Simulation summary

At the ωB97X-D3(BJ) level, the gas-phase reaction Ga(CH₃O)₂F + CH₃OH → Ga(CH₃O)₃ + HF shows a Ga-O distance (new bond in the first product) of 1.77 Å, a Ga-O Mayer bond order (new bond in the first product) of 1.11, a Hirshfeld charge on the Ga in the first product of 0.69 e, a H-F distance (new bond in the second product) of 0.93 Å and a H-F Mayer bond order (new bond in the second product) of 0.97.